1T-TaSe2 in P-3m1 was studied in rVV10, where its lowest optical phonon at the zone centre (negative if imaginary) equals 138.5 cm⁻¹. Rb2Ag2ThS4 in C2/m (on the lattice of K2Ag2ThS4) was studied in r2SCAN+D4, where its computed smallest direct gap equals 1.867 eV. tetragonal Ag2 Ba1 Sb2 Sr1 in #115 was studied in SevenNet-l3i5 (machine-learned potential), where its formation energy equals -0.54 eV per atom. CdCuVO4 in Cm was studied in r2SCAN, where its density of states within about 0.2 eV of the Fermi level equals 0.400 states/eV per atom, its spin polarisation near the Fermi level equals 51.12 % and its largest spin moment on one atom equals 0.548 μB.